{"formula": "reaction Al(CH3CH(CH2)CH3)3(g) + Ru(EtCp)2(g) → RuAl(s) + 7/4 EtCpH(g) + 3 CH3C(CH2)CH3(g) + 7/8 C2H4(g)", "case": "EtCpH: 1-ethylcyclopentadiene", "xc": "optB88-vdW//rev-vdW-DF2", "remark": "this method missed its lab check, putting depositions too far uphill", "electronic contribution to the reaction energy [eV]": 1.24, "Δ_rG at 200 °C, p_i = 1 bar for every gas [eV]": -1.99, "Δ_rG at 300 °C, p_i = 1 bar for every gas [eV]": -2.60, "Δ_rG at 400 °C, p_i = 1 bar for every gas [eV]": -3.22}
{"formula": "alpha-aluminium oxide", "case": "(Cu(i)–N(O)) defect complex, charge +3, spin 3/2, about C1 symmetry, nucleus: O with 4 Al at 1.90 to 2.09 Å and 1 Cu at 1.98 Å, 3.9 Å from the atom with the most spin", "xc": "PBEsol on HSE06 geometries", "¹⁷O isotropic hyperfine coupling constant [MHz]": -7.03, "¹⁷O anisotropic HFCC A_aniso (A∥ = A_iso + 2A_aniso) [MHz]": -4.99, "electric quadrupole interaction constant eQV_zz/h of O-17 [MHz]": 2.22, "atomic spin population (Voronoi partitioning) [electrons]": 0.081}
{"formula": "aqueous-phase conversion of [Ge(OH)6]²⁻ to [Ge(C3H4O3)(OH)4]²⁻ with uptake of one C3H6O3 and release of 2 H2O", "case": "ligand, in any protonation state: L-lactate", "xc": "ωB97M-V/C-PCM//B3LYP-D4 with no outer waters", "remark": "not checked against measurements, and ωB97M-V/SMD's mean absolute error on binding constants is 9.3 log units", "log K at 25 °C": 16.7}
{"formula": "bimolecular gas-phase exchange NbHF4 + BH3 → NbH2F3 + BH2F", "xc": "collision-limit rate theory on ωB97M-V//ωB97X-D3(BJ)", "remark": "not checked against measurements; no saddle was found, and the real rate may be far lower", "upper limit to log10 of the reaction efficiency k/k_coll at 100 °C (high-pressure limit)": -2.6, "upper limit to log10 of the reaction efficiency k/k_coll at 200 °C (high-pressure limit)": -2.0, "upper limit to log10 of the reaction efficiency k/k_coll at 300 °C (high-pressure limit)": -1.6, "upper limit to log10 of the reaction efficiency k/k_coll at 400 °C (high-pressure limit)": -1.3}
{"formula": "Si2N2O (disilicon dinitride oxide)", "sg": "Cmc2_1", "case": "Cr(Si) center, charge +1, spin 1/2, about C1 symmetry, nucleus: Si with 1 O at 1.61 Å and 3 N at 1.70 to 1.77 Å, 3.0 Å from the atom with the most spin", "xc": "r2SCAN on HSE06 geometries", "remark": "the isotropic part lacks core polarization", "²⁹Si isotropic hyperfine coupling constant [MHz]": -29.0, "axial spin-dipolar term b of the ²⁹Si A-tensor (A∥ = a_iso + 2b) [MHz]": -2.29}
{"formula": "zinc-blende ZnS", "sg": "F-43m", "case": "Al migration by the interstitial mechanism, path: the lowest for long-range travel, charge +1", "xc": "HSE06", "remark": "a rival form or path lies close; not checked against measurements", "pressure derivative of the migration barrier, dE_m/dP [Å^3]": 6.5, "biaxial strain sensitivity of the activation energy for migration, (001) plane, tension positive, signed minimum over orientations [meV/%]": -28, "biaxial strain sensitivity of the activation energy for migration, (001) plane, tension positive, signed maximum over orientations [meV/%]": -19, "min. dE_m/dε over orientations (uniaxial stress ∥ [110], tensile ε > 0) [meV/%]": -61, "highest change in migration barrier per unit tensile strain over all orientations, uniaxial stress along [110] [meV/%]": 42}
{"formula": "the gas-phase ligand exchange Rh(Me-amd)(CO)2 + Al(CH3)3 → Rh(CH3)(CO)2 + Al(Me-amd)(CH3)2", "case": "Me-amd: N,N'-dimethylacetamidinate", "xc": "r2SCAN-D4//ωB97X-D3(BJ)", "remark": "not checked against measurements; one step's saddle wasn't found in DFT", "H(TS) − ΣH(isolated starting reactants) at 298 K for step 1 of 2 on the singlet path [kJ mol⁻¹]": -53.8}
{"formula": "monoclinic HfO2(010) between Mo(110) electrodes", "case": "O atom (bonded to 4 Hf at 2.09 to 2.21 Å; 2.6 Å from the defect's centre; 4.0 Å into the monoclinic HfO2(010) from the electrode's outer plane) at interstitial O (1.5 Å outside the electrode's outer plane) in a stack", "xc": "LAK ΔSCF on r2SCAN geometries", "remark": "atoms' shifts narrowly missed their lab check; one small model of the interface; the shift's zero is unsure by a few tenths of an eV", "O 1s core-level shift relative to the mean binding energy 3 to 5.5 Å from the metal in defect-free monoclinic HfO2(010) [eV]": 0.49}
{"formula": "monoclinic HfO2(001) on amorphous SiO2", "case": "O atom (bonded to 1 Si at 1.60 Å and 1 Hf at 1.97 Å with an angle of 136°; 2.5 Å from the defect's centre; 0.8 Å into the amorphous SiO2 from the interface) at interstitial H (charge -1; 1.5 Å into the amorphous SiO2 from the interface) in a stack", "xc": "PBEsol ΔSCF on HSE06 geometries", "remark": "atoms' shifts narrowly missed their lab check; one small model of the interface; atoms move off their sites; includes this model's interface dipole", "O 1s binding energy shift with respect to the average peak position within the monoclinic HfO2 without the defect [eV]": -0.48, "O 1s initial-state BE shift relative to the average for atoms inside pristine monoclinic HfO2 [eV]": -1.21, "screening part of the O 1s XPS chemical shift, measured from the mean line position within the monoclinic HfO2 with the defect absent [eV]": 0.73}
{"formula": "Ni2Al3", "sg": "P-3m1", "case": "F trapped at a vacancy of Ni, F next to 2 Al", "xc": "PBEsol on rescaled r2SCAN geometries", "remark": "not checked against measurements", "E_b of interstitial F to the vacancy (no ZPE, E_b > 0 for attraction) [eV]": 0.94, "trapping energy of interstitial fluorine at the vacancy (positive if trapping is favourable, including r2SCAN zero-point energy) [eV]": 0.95}
{"formula": "CH3NC(CH3)NCH2 adsorbed on the NiSi (010) facet terminated by nickel and silicon (b axis shortest, c axis longest)", "xc": "rev-vdW-DF2", "change in zero-point energy upon adsorption [eV]": 0.1, "net Bader charge of the adsorbate [e]": -1.49, "Δφ on adsorption at 1.16 nm² per adsorbate [eV]": -1.27, "highest harmonic vibrational frequency of the adsorbate [cm-1]": 3069}
{"formula": "amorphous In-Ga-Zn oxide (In:Ga:Zn = 2:1:1)", "case": "Ga atom (bonded to 4 O; 3.72 Å from the defect) at interstitial H (charge -1; as a hydroxyl; nearest metals Zn at 2.6 Å, In at 2.7 Å, In at 3.0 Å, In at 3.1 Å and In at 3.1 Å)", "xc": "r2SCAN", "remark": "such values missed their lab check; a learned potential made the glass; metals trap two of the electrons, and in HSE06 such forms are almost never as stable as charge +1; includes a lasting rearrangement of the glass; the sign means little, as η is near 1", "⁷¹Ga quadrupolar coupling constant C_Q [MHz]": -10.8, "quadrupolar asymmetry parameter η_Q": 0.93}
{"formula": "hexagonal lanthanum(III) oxide", "sg": "P-3m1", "case": "(O(i)–Zr(La)) defect complex, charge +1, at a 6-fold site of O, C1 symmetry, local vibrational mode: the only one found about its light atoms, mainly a stretch of O-O", "xc": "PBEsol at r2SCAN's lattice", "remark": "its lab check passed, but had no case like this", "ω_harm [cm-1]": 887}
{"formula": "orthorhombic Hf0.5Zr0.5O2(100) on amorphous SiO2", "case": "Zr atom (bonded to 6 O at 2.09 to 2.29 Å; 2.1 Å from the defect's centre; 4.1 Å into the orthorhombic Hf0.5Zr0.5O2 from the interface) at an O vacancy (charge 0; 3.0 Å into the orthorhombic Hf0.5Zr0.5O2 from the interface) in a stack", "xc": "HSE06 ΔSCF", "remark": "atoms' shifts narrowly missed their lab check; one small model of the interface; the alloy is an ordered stand-in", "XPS binding-energy shift of Zr 3d from the same atom's defect-free value [eV]": -0.75}
{"formula": "gas-phase dissociation AsH2(hmds)⁻ (in loosely held pieces) → AsH(hmds)⁻ + H", "case": "hmds: bis(trimethylsilyl)amido", "xc": "ωB97M-V//ωB97X-D3(BJ)", "remark": "not checked against measurements", "fragmentation energy at 0 K [eV]": 1.60}
{"formula": "c-boron phosphide", "case": "Al(i) center, charge state +2, 1 unpaired electron, free-carrier scattering neglected, defect concentration 1 × 10²⁰ cm⁻³", "xc": "HSE06 (partly with r2SCAN force constants) + T-matrix and Boltzmann transport", "remark": "the same calculation in r2SCAN missed its lab check on dopants that give free carriers; leaves out scattering by the defect's spin or reorientation; from a small supercell, whose images affect the defect strongly; the force constants are rough", "phonon thermal conductivity at room temperature with mean free paths limited to 20 nm by boundary scattering [W m⁻¹ K⁻¹]": 26.0, "phonon thermal conductivity at room temperature with mean free paths limited to 100 nm by boundary scattering [W m⁻¹ K⁻¹]": 57.7, "phonon thermal conductivity at room temperature with mean free paths limited to 1000 nm by boundary scattering [W m⁻¹ K⁻¹]": 118}
{"formula": "hexagonal Laves phase YOs2", "xc": "RPBE + Boltzmann transport", "remark": "the same calculation in r2SCAN missed its lab check; the phonons aren't converged; the lattice has imaginary phonons at 295 K in one or more functionals; the mean free path is too short for Boltzmann transport to be reliable", "electrical resistivity due to phonon scattering at 373 K, current along a [μΩ cm]": 139, "phonon-limited electrical resistivity along c at 373 K [μΩ cm]": 74.6, "direction-averaged phonon-limited resistivity at 373 K [μΩ cm]": 108}
{"formula": "TiN", "sg": "Fm-3m", "case": "ordered alloy with Mo on 1 of 8 Ti sites, neutral Ti7MoN8 cell of symmetry Fm-3m, in tension along [100], other stresses relaxed", "xc": "r2SCAN", "dilatation at 1% applied strain in tension [%]": 0.6, "dilatation at 2.5% applied strain in tension [%]": 1.6, "dilatation at 5% applied strain in tension [%]": 3.3, "dilatation at 7.5% applied strain in tension [%]": 5.1, "dilatation at 10% applied strain in tension [%]": 6.7, "dilatation at 12.5% applied strain in tension [%]": 8.4}
{"formula": "amorphous Ga-Zn oxide (Ga:Zn = 1:5)", "case": "Zn atom (neighbours O at 1.87, 1.91, 1.95 and 2.31 Å; nearest metal Zn at 2.59 Å; 4.52 Å from the defect) at an O vacancy holding one H (charge 0; as H on metal; the missing O was bonded to 5 Zn; nearest metals Zn at 2.0 Å, Zn at 2.2 Å, Zn at 2.2 Å, Zn at 2.4 Å and Zn at 2.5 Å)", "xc": "LAK on r2SCAN geometries", "remark": "a learned potential made the glass; it may ionize in a larger cell; this form is never the stable one in HSE06", "site-projected s spin magnetisation (PAW sphere) [electrons]": 0.004, "l = 1 projected spin population in the atom's PAW augmentation sphere [electrons]": 0.003, "spin-up minus spin-down d occupation in the atom's PAW sphere [electrons]": 0.001}
{"formula": "near-interfacial V_O in an amorphous ZrO2/SiO2 bilayer, both layers amorphous", "case": "layer: amorphous ZrO2, distance from interface 2: 3.0 Å, bonded atoms: 4 Zr", "xc": "HSE06", "remark": "one site in one model; a lower structure may be missing; this method missed its lab check", "effective electron correlation energy, U_eff, of the defect in charge state +1 [eV]": -0.86}
{"formula": "Ta (tantalum metal)", "sg": "P4_2/mnm", "case": "S(i) center, S absorbed from S2 gas into its preferred site, coordinated to 7 Ta", "xc": "PBEsol on rescaled r2SCAN geometries", "remark": "not checked against measurements", "energy of solution ΔE_sol (ZPE not included) [eV]": -1.46, "heat of solution with the ZPE correction calculated in r2SCAN [eV]": -1.41}
{"formula": "fluorine-terminated (101) surface of α-cristobalite SiO2 with 4.9 F atoms/nm²", "case": "N atom (bonded to 2 C and Si, and to Si of the surface) of intact adsorbed SiMe2(NMe2)2, adsorbed at a surface density of 0.61 × 10¹⁴ per cm²", "xc": "PBEsol ΔSCF on r2SCAN+rVV10 geometries", "remark": "its lab check passed, but had no case like this", "BE(N 1s) relative to E_vac of the surface prior to adsorption (single-line experimental calibration) [eV]": 405.74}
{"formula": "2×1-reconstructed Si(100) surface with each dimer atom capped by a single hydrogen atom", "case": "reaction Si-H* + In(acac)3 → Si-In(acac)2* + Hacac (ligand exchange on a hydrogen-ended surface), lateral cell size 1.18 nm²", "xc": "transition-state theory on rev-vdW-DF2//r2SCAN+rVV10", "remark": "not checked against measurements; crowded by its periodic images", "base-10 logarithm of the forward reaction rate constant (s⁻¹) from the adsorbed complex at 100 °C": -7.0, "base-10 logarithm of the forward reaction rate constant (s⁻¹) from the adsorbed complex at 200 °C": -2.8, "base-10 logarithm of the forward reaction rate constant (s⁻¹) from the adsorbed complex at 300 °C": 0.0, "base-10 logarithm of the forward reaction rate constant (s⁻¹) from the adsorbed complex at 400 °C": 1.9}
{"formula": "cross-layer V_S–F_S complex in freestanding single-layer 2H-WS2", "xc": "HSE06", "remark": "the same atoms are lower as another defect; such sites, shapes and spins missed their lab check", "M_tot (spin only, q = +1) [Bohr magnetons]": 0.0, "d(F–W) to the nearest neighbour at q = +1 [Å]": 2.18, "Bader charge of the F atom in charge state +1 [e]": -0.72, "M_tot (spin only, q = 0) [Bohr magnetons]": 1, "d(F–W) to the nearest neighbour at q = 0 [Å]": 2.17, "Bader charge of the F atom in charge state 0 [e]": -0.73}
{"formula": "bimolecular gas-phase exchange HfI4 + TiCl4 → HfClI3 + TiCl3I", "xc": "ωB97X-D3(BJ)", "relative entropy ΔS of the singlet TS in step 1 of 2 at 298 K and 1 bar (separated reactants as zero) [J/(mol K)]": -157.2, "zero-point energy contribution to the transition-state enthalpy relative to the separated reactants (singlet pathway, step 1 of 2) [kJ mol⁻¹]": 1.0}
{"formula": "α-stannous oxide", "sg": "P4/nmm", "case": "(H(i)–Na(Sn)) defect complex, charge 0, atom: Na with 4 O at 2.23 to 2.44 Å and 1 H at 2.34 Å, part of the defect", "xc": "HSE06 ΔSCF on r2SCAN geometries", "remark": "such values missed their lab check, which had only other elements", "Na 1s core-level shift with respect to Na_Sn in the -1 charge state [eV]": 0.31}
{"formula": "amorphous In-Ga-Zn oxide (In:Ga:Zn = 3:1:1)", "case": "O atom (bonded to 3 In and 1 Zn; 3.05 Å from the defect) at an O vacancy holding two H (charge +2; as one H on metal and a hydroxyl; the missing O was bonded to 1 In and 2 Ga; nearest metals Ga at 1.9 Å, Ga at 2.2 Å, In at 2.8 Å, In at 3.4 Å and In at 3.5 Å)", "xc": "r2SCAN", "remark": "not checked against measurements; a learned potential made the glass; without the cell's charged background, about 0.2 eV higher per unit of positive charge; with the core hole its sign may differ", "O 1s XPS binding energy shift (initial-state approximation) referenced to the mean of all O sites in the defect-free film [eV]": 0.13, "change in the atom's initial-state O 1s binding energy on introducing the defect [eV]": 0.26}
{"formula": "wurtzite aluminum nitride", "case": "(V(Al)–Y(Al)) defect complex, charge -3, atom: N with 3 Al at 1.77 to 2.13 Å and 1 Y at 2.08 Å, 2.1 Å from the defect", "xc": "r2SCAN ΔSCF", "remark": "such values missed their lab check", "ΔE_B(N 1s) relative to the perfect crystal [eV]": -2.97, "initial-state contribution to the N 1s core-level shift relative to the perfect crystal [eV]": -2.84, "screening contribution to the N 1s binding-energy shift with respect to the pristine crystal [eV]": -0.13}
{"formula": "atomic I adsorbed on Al-terminated γ-TiAl(110) precovered with 7.3 I per nm²", "case": "lateral cell area: 1.37 nm²", "xc": "optB88-vdW//rev-vdW-DF2", "remark": "the same calculation in rev-vdW-DF2 missed its lab check on clean surfaces; the surface itself rearranges; the layer has a lower arrangement that the search missed; the search may have missed a lower arrangement of the layer; may include a further rebuilding of the surface", "adsorption energy (negative values indicate binding) [eV]": -1.83}
{"formula": "bare tetragonal W2N(001), of the β-Mo2N type", "case": "ordered monolayer of the phosphonic acid C12H27O3P (R-PO(OH)2 → RPO3H* + ½ H2, R = dodecyl), surface density 3.64 molecules per nm², 2 in each cell", "xc": "rev-vdW-DF2", "remark": "this kind of calculation missed its lab check", "monolayer thickness (top atom of the uncoated surface to top atom of the molecules, excluding H) [Å]": 12.7}
{"formula": "Al7BN8", "sg": "Cm", "case": "Mo(i) center, ordered alloy", "xc": "DD-RSH-CAM", "Mo–N nearest-neighbour bond length for charge +5 [Å]": 1.72, "Mo–N nearest-neighbour bond length for charge +3 [Å]": 1.77, "Mo–N nearest-neighbour bond length for charge +2 [Å]": 1.95, "Mo–B nearest-neighbour bond length for charge +1 [Å]": 1.86, "Mo–B nearest-neighbour bond length for charge 0 [Å]": 1.78, "Mo–B nearest-neighbour bond length for charge -1 [Å]": 1.81}
{"formula": "β-gallia", "sg": "C2/m", "case": "(O(i)–Hf(Ga)) defect complex, lowest-energy structure taken separately for each charge", "xc": "HSE06", "remark": "it may have changed its form; not checked against measurements", "E_form(ε_biax = -2%) − E_form(ε_biax = 0), (001) plane, q = -1, E_F = E_V [meV]": 556}